r2SCAN+rVV10 with HSE06 band edges predicts that Co2FeAl(100)/KMgF3(100) (remark: this method failed a lab check: a barrier's change between two metals on one substrate) has an electron barrier height of 3.20 eV and a hole barrier height of 6.60 eV. r2SCAN+rVV10 predicts that TiAl(001)/Sc2O3(110) (remark: this method failed a lab check: work of separation) has an interface separation energy of 2.06 J m⁻². r2SCAN+rVV10 predicts that Pca21 ZrO2(100) on P4/nmm BaHCl(001) has an interface separation energy of 0.38 J m⁻², a d_min (film–substrate) of 2.71 Å and a potential step due to the interface dipole of -0.16 eV. r2SCAN+rVV10 gives a film of CoAl(110) on LiF(110) (remark: this method failed a lab check: a work of adhesion's change between two substrates) a work of interfacial separation per unit area of 0.60 J m⁻², a work of adhesion (capped at twice the metal surface energy) of 0.60 J m⁻² and an angle of contact of 141 deg.